r2SCAN meta-GGA predicts that LuIn2F9 (C2/c, #15) has a theoretical density of 4.15 g/cm^3, a formation energy ΔE_cp relative to the most competing phases of 40 meV/atom and an atomisation energy per atom of 4.68 eV atom⁻¹.
r2SCAN+rVV10 predicts that CsCd4Sb2I3 (P-4m2) has a theoretical density of 5.13 g/cm^3, a formation energy ΔE_cp relative to the most competing phases of 40 meV/atom and an atomisation energy per atom of 2.18 eV atom⁻¹.
r2SCAN meta-GGA gives Li2WO4 (I41/amd, #141) a theoretical density of 5.83 g/cm^3, a formation energy ΔE_cp relative to the most competing phases of -29 meV/atom and an atomisation energy per atom of 5.63 eV atom⁻¹.
r2SCAN meta-GGA gives CaTi3Bi4 (Fmmm, #69) a theoretical density of 8.68 g/cm^3, a formation energy ΔE_cp relative to the most competing phases of -52 meV/atom, an atomisation energy per atom of 3.62 eV atom⁻¹ and a DOS at the Fermi level of 0.34 per eV per atom.
r2SCAN meta-GGA predicts that Ba2Pd4Sb2Te (P-3m1, #164) has a theoretical density of 7.50 g/cm^3, a formation energy ΔE_cp relative to the most competing phases of 56 meV/atom, an atomisation energy per atom of 4.06 eV atom⁻¹ and a DOS at the Fermi level of 0.41 per eV per atom.
r2SCAN meta-GGA gives RbSrVO4 (Cmcm, #63) a theoretical density of 3.98 g/cm^3, a formation energy ΔE_cp relative to the most competing phases of 42 meV/atom and an atomisation energy per atom of 5.47 eV atom⁻¹.
r2SCAN+U predicts that KLiNiF6 (F-43m, #216) has a theoretical density of 3.18 g/cm^3.
r2SCAN meta-GGA gives ScBe2H (P-6m2, #187) a theoretical density of 2.56 g/cm^3, a formation energy ΔE_cp relative to the most competing phases of 257 meV/atom, an atomisation energy per atom of 3.64 eV atom⁻¹ and a DOS at the Fermi level of 0.37 per eV per atom.
r2SCAN meta-GGA predicts that ReAl (P4/nmm, #129) has a theoretical density of 12.55 g/cm^3, a formation energy ΔE_cp relative to the most competing phases of -25 meV/atom, an atomisation energy per atom of 5.93 eV atom⁻¹ and a DOS at the Fermi level of 0.15 per eV per atom.
r2SCAN meta-GGA predicts that Ca3Cu2(CN2)N2 (P-4m2) has a theoretical density of 3.58 g/cm^3, a formation energy ΔE_cp relative to the most competing phases of 89 meV/atom and an atomisation energy per atom of 4.80 eV atom⁻¹.
In experiments on PtBr2 (phase not stated), the density is 6.65 g/cm³ (298 K). r2SCAN+D4 gives PtBr2 (Pnnm, #58) a theoretical density of 7.23 g/cm^3 and a formation energy ΔE_cp relative to the most competing phases of 48 meV/atom.
r2SCAN meta-GGA predicts that ScIrSi (Pnma, #62) has a theoretical density of 9.23 g/cm^3, a formation energy ΔE_cp relative to the most competing phases of -116 meV/atom, an atomisation energy per atom of 6.51 eV atom⁻¹ and a DOS at the Fermi level of 0.26 per eV per atom.
r2SCAN meta-GGA gives Y3Os (Pnma, #62) a theoretical density of 7.06 g/cm^3, a formation energy ΔE_cp relative to the most competing phases of -20 meV/atom, an atomisation energy per atom of 5.36 eV atom⁻¹ and a DOS at the Fermi level of 0.70 per eV per atom.
r2SCAN meta-GGA gives Au2SiP2 (I-42d, #122) a theoretical density of 8.95 g/cm^3, a formation energy ΔE_cp relative to the most competing phases of 140 meV/atom, an atomisation energy per atom of 3.72 eV atom⁻¹ and a DOS at the Fermi level of 0.01 per eV per atom.
r2SCAN meta-GGA gives DyMoB4 (Pbam, #55) a theoretical density of 7.92 g/cm^3 and a formation energy ΔE_cp relative to the most competing phases of -42 meV/atom.
r2SCAN+rVV10 gives HClO (Cmc21, #36) a theoretical density of 1.99 g/cm^3, a formation energy ΔE_cp relative to the most competing phases of 188 meV/atom and an atomisation energy per atom of 2.59 eV atom⁻¹.
Measurements on Al (Fm-3m) find a cohesive energy of 3.36 eV per atom (sublimation energy). Measurements on Al (fcc, Fm-3m) find a density of 2.7 g/cm³. r2SCAN meta-GGA gives bcc Al a theoretical density of 2.76 g/cm^3, a formation energy ΔE_cp relative to the most competing phases of 114 meV/atom, an atomisation energy per atom of 3.48 eV atom⁻¹ and a DOS at the Fermi level of 0.39 per eV per atom.
r2SCAN+rVV10 predicts that NHF6 (I-42m, #121) has a theoretical density of 2.07 g/cm^3 and an atomisation energy per atom of 2.27 eV atom⁻¹.
rev-vdW-DF2 gives InOI (Pmmn) a theoretical density of 5.81 g/cm^3 and a formation energy ΔE_cp relative to the most competing phases of 32 meV/atom.
When BaGeF6 (R-3m) is measured, the density is 4.56 g/cm³. r2SCAN meta-GGA gives BaGeF6 (R-3m, #166) a theoretical density of 4.86 g/cm^3, a formation energy ΔE_cp relative to the most competing phases of -123 meV/atom and an atomisation energy per atom of 4.77 eV atom⁻¹.
r2SCAN meta-GGA gives Rh2Pt (Pnma, #62) a theoretical density of 15.59 g/cm^3, a formation energy ΔE_cp relative to the most competing phases of 3 meV/atom, an atomisation energy per atom of 5.52 eV atom⁻¹ and a DOS at the Fermi level of 1.53 per eV per atom.
r2SCAN+rVV10 gives BiZnF6 (P4/m, #83) a theoretical density of 4.82 g/cm^3, a formation energy ΔE_cp relative to the most competing phases of 154 meV/atom, an atomisation energy per atom of 3.45 eV atom⁻¹ and a DOS at the Fermi level of 0.15 per eV per atom.
BEEF-vdW predicts that TiRe2Si (Fm-3m) has a theoretical density of 13.13 g/cm^3 and a DOS at the Fermi level of 0.78 per eV per atom.
Experimentally, KSbF6 (Ia-3) has a density of 3.457 g/cm³ (cubic). r2SCAN+rVV10 predicts that KSbF6 (Ia-3, #206) has a theoretical density of 3.63 g/cm^3, a formation energy ΔE_cp relative to the most competing phases of 11 meV/atom and an atomisation energy per atom of 3.94 eV atom⁻¹.